Simulation summary

TiNb3V2Bi2 in I4mm by r2SCAN -> calculated band gap 0.00 eV
MnNiSi4 in P4/mmm by optB86b-vdW -> volume 13.0 Å³ per atom
NaAg4Cl5 in I4/mmm, +1.5% uniaxial strain along [001] by PBEsol -> energy relative to the unstrained cell 0.627 meV/atom, uniaxial stress, positive in tension 0.642 GPa
TaZrMo2P4 in Pmm2 by HSE06 -> density of states within about 0.2 eV of the Fermi level 0.259 states/eV per atom, shear modulus (Hill average) 132.4 GPa, Young's modulus (Hill average) 326.7 GPa, Poisson's ratio (Hill average) 0.234, longitudinal speed of sound in a polycrystal 6.946 km/s, transverse speed of sound in a polycrystal 4.093 km/s
Sn3S2Se in Immm, on the lattice of Pb3S2Se by r2SCAN (remark: without LO-TO splitting) -> highest zone-center phonon 168 cm⁻¹
Pd5Ge in R32, on the lattice of Pd5Sn by PBEsol (remark: without LO-TO splitting) -> highest zone-center phonon 201 cm⁻¹
CaSrGe in F-43m by r2SCAN+D3(BJ) -> calculated band gap 0.69 eV
wurtzite InAs in P63mc, +2% uniaxial strain along [11-20], other dimensions held by LDA -> energy relative to the unstrained cell 3.261 meV/atom, uniaxial stress, positive in tension 1.878 GPa
Hf3S4Se2 in Cm by TASK -> calculated band gap 1.65 eV
Hf2IrAl3 in R-3m by OFR2 -> density of states within about 0.2 eV of the Fermi level 0.576 states/eV per atom
PtRh in R-3m by MACE-MPA-0 (machine-learned potential) -> volume 14.9 Å³ per atom
ZrSi2 in Cmcm by r2SCAN (remark: without LO-TO splitting) -> highest zone-center phonon 454 cm⁻¹
NaGeP in R3m by r2SCAN -> electron effective mass 0.29 electron masses
ordered Sr0.5Ca0.5S in P4/mmm by r2SCAN -> volume 25.5 Å³ per atom
BaZrN2 in P4/nmm, at 8 GPa by PBEsol (remark: without LO-TO splitting) -> highest zone-center phonon 743 cm⁻¹
V2AlC MAX phase, +3% uniaxial strain along [1-100] by PBEsol -> volume 11.9 Å³ per atom